Simulation summary

We ran DFT (r2SCAN) on Cd8SSeTe6 (R3m) and found that its lattice parameter a is 4.542 Å and its length of lattice vector c is 88.98 Å. When a Sb-for-Al substitution (SbAl) in AlFe (Pm-3m) (1 in 16) is calculated with DFT-PBEsol, the lattice parameter a is 2.858 Å, the average distance from the dopant site to its 8 nearest neighbors is 2.503 Å and the lattice volume change on a per-atom basis is 1.385 %. We ran DFT-PBEsol on CoPtGe (P3m1) and found that its lattice parameter a is 4.039 Å, its length of lattice vector c is 5.704 Å, its mass density is 13.46 g cm⁻³, its avg. NN distance rNN is 2.404 Å and its minimum distance between any two atoms is 2.271 Å. When MgKSbCl6 (P312) is calculated with hybrid DFT (HSE06), the lattice parameter a is 6.748 Å and the length of lattice vector c is 6.945 Å. When Ga3In2As4Sb (Cm) is calculated with DFT (r2SCAN), the lattice parameter a is 7.273 Å, the unit-cell parameter b is 21.00 Å and the length of lattice vector c is 4.196 Å. When NH4At (P-43m) is calculated with hybrid DFT (HSE06), the lattice parameter a is 4.463 Å, the mass density is 4.260 g cm⁻³, the avg. NN distance rNN is 1.331 Å and the minimum distance between any two atoms is 1.030 Å. When substitutional Si (SiRh) in fcc Rh (1 in 27) is calculated with DFT (r2SCAN), the lattice parameter a is 3.794 Å, the average distance from the dopant site to its 12 nearest neighbors is 2.645 Å and the lattice volume change on a per-atom basis is -0.457 %. We ran DFT (r2SCAN) on a Cd-for-Mg substitution (CdMg) in Pt3Mg (Cmmm) (1 in 8) and found that its lattice parameter a is 5.637 Å, its unit-cell parameter b is 7.650 Å, its length of lattice vector c is 2.847 Å, its average distance from the dopant site to its 12 nearest neighbors is 2.818 Å and its lattice volume change on a per-atom basis is 0.602 %. We ran r2SCAN+D3(BJ) on P substituting for Ge in La2GeI2 (R-3m) (1 in 7) and found that its lattice parameter a is 4.446 Å, its length of lattice vector c is 32.63 Å, its average distance from the dopant site to its 6 nearest neighbors is 3.052 Å and its lattice volume change on a per-atom basis is -1.145 %. We ran DFT (r2SCAN) on a Hf-for-Sr substitution (HfSr) in WSrO4 (C2/c) (1 in 4) and found that its lattice parameter a is 7.242 Å, its unit-cell parameter b is 11.28 Å, its length of lattice vector c is 5.104 Å, its average distance from the dopant site to its 8 nearest neighbors is 2.216 Å and its lattice volume change on a per-atom basis is -12.13 %. We ran hybrid DFT (HSE06) on Si substituting for Bi in K2AuBi (Cmcm) (1 in 8) and found that its lattice parameter a is 10.63 Å, its unit-cell parameter b is 7.995 Å, its length of lattice vector c is 6.722 Å, its average distance from the dopant site to its 2 nearest neighbors is 2.403 Å and its lattice volume change on a per-atom basis is -1.432 %. We ran DFT (r2SCAN) on C substituting for B in Fe5B2Si (I4/mcm) (1 in 8) and found that its lattice parameter a is 5.533 Å, its length of lattice vector c is 10.28 Å, its average distance from the dopant site to its 9 nearest neighbors is 2.123 Å and its lattice volume change on a per-atom basis is -0.124 %.